Computed values

compound	space group	theory	result
monoclinic TiTaSe₄	C2/m	r2SCAN+rVV10	energy per unit area required to peel a layer from the bulk 22.6 meV/Å²; E_exfol/atom 81 meV/atom; monolayer density of states at the Fermi level 0.37 per eV per atom; single-layer work function Φ 5.07 eV; layer height h from lowest to highest nucleus 3.18 angstrom
orthorhombic tin monoselenide	Fmm2	r2SCAN+rVV10	energy per unit area required to peel a layer from the bulk 19.5 meV/Å²; E_exfol/atom 88 meV/atom; exfoliation energy from a more stable stacking 30.4 meV/Å²; monolayer ionization energy 4.67 eV
monoclinic FeSb₂Se₄	C2/m	r2SCAN+rVV10	energy per unit area required to peel a layer from the bulk 25.2 meV/Å²; E_exfol/atom 92 meV/atom; monolayer ionization energy 4.50 eV
monoclinic C₁₄H₁₂F₂MnO₆	P2₁/c	r2SCAN+rVV10	energy per unit area required to peel a layer from the bulk 13.7 meV/Å²; E_exfol/atom 9 meV/atom; interlayer binding energy without relaxation of the isolated layer 16.7 meV/Å²; monolayer ionization energy 5.18 eV
tetragonal PbSbSe₂F	P4/nmm	r2SCAN+rVV10	energy per unit area required to peel a layer from the bulk 31.6 meV/Å²; E_exfol/atom 53 meV/atom; monolayer ionization energy 4.91 eV; monolayer electron affinity χ 4.61 eV
triclinic Mn₃(SeO₃)₄	P1̄	r2SCAN+U+rVV10	energy per unit area required to peel a layer from the bulk 22.4 meV/Å²; E_exfol/atom 46 meV/atom; monolayer ionization energy 6.03 eV; monolayer electron affinity χ 4.96 eV
rhombohedral boron monosulfide	R3m	r2SCAN+rVV10	energy per unit area required to peel a layer from the bulk 17.7 meV/Å²; E_exfol/atom 35 meV/atom; monolayer ionization energy 6.25 eV; monolayer electron affinity χ 3.12 eV
triclinic Zn₂InF₈	P1̄	r2SCAN+rVV10	energy per unit area required to peel a layer from the bulk 18.1 meV/Å²; E_exfol/atom 53 meV/atom; monolayer ionization energy 9.71 eV; monolayer electron affinity χ 9.53 eV